First-principles data

compound & space group & theory & remark & net magnetization [μ_B/atom] \\
\hline
Sb$_{4}$SiTe$_{7}$ & #164 & r²SCAN+D4 & - & 0.0 \\
Ba5Sr12ZnFe12N24 & P1 & r2SCAN & - & 0.0 \\
Ni$_{13}$Fe$_{2}$O$_{16}$ & #12 & HSE06 & - & 0.0 \\
BaRh2Ge2 & I4/mmm & r2SCAN & - & 0.0 \\
TaNbO$_{2}$I$_{4}$ & #31 & HSE06 & - & 0.0 \\
NiO$_{2}$ & #62 & r²SCAN+rVV10 & - & 0.0 \\
KSr$_{2}$YPtZn$_{3}$ & #8 & r²SCAN+rVV10 & - & 0.0 \\
Y$_{20}$Zr$_{9}$N$_{32}$ & #155 & HSE06 & - & 0.0 \\
LiTlAgInSe$_{4}$ & #82 & r²SCAN+rVV10 & - & 0.0 \\
CuVMoO$_{6}$ & #12 & r²SCAN+U+rVV10 & - & 0.0 \\
V$_{2}$O$_{5}$ & #5 & r²SCAN+rVV10 & - & 0.0 \\
Nd$_{6}$CuW$_{2}$O$_{13}$Cl$_{5}$ & #2 & r²SCAN+rVV10 & 4f moments left out & 0.0 \\
KSr$_{4}$GaAs$_{2}$Te$_{3}$ & #14 & r²SCAN+rVV10 & - & 0.0 \\
Y4InN3 & P63/mmc & r2SCAN & - & 0.0 \\
TlB$_{2}$C$_{6}$ & #191 & r2SCAN & - & 0.0 \\
Zr$_{3}$Ti$_{3}$W$_{4}$Se$_{6}$S$_{14}$ & #143 & r²SCAN+rVV10 & - & 0.0 \\
Nb$_{2}$Ga$_{2}$GeSi & #51 & r2SCAN & - & 0.0 \\
Tl$_{2}$SrO$_{2}$ & #166 & HSE06 & - & 0.0 \\
VAlSi7O18 & #1 & r²SCAN+rVV10 & - & 0.0 \\
Pb15RhS32 & P1 & HSE06 & - & 0.0 \\
TiNb$_{3}$S$_{6}$ & #193 & r²SCAN+rVV10 & the magnetic order is undecided & 0.1 \\
BaGeN2 & C2/c & r2SCAN & - & 0.0 \\
Sr$_{3}$S$_{2}$F$_{2}$ & #199 & r2SCAN & - & 0.0 \\
Cu$_{3}$Sc$_{2}$AlO$_{6}$ & #193 & r2SCAN & - & 0.0 \\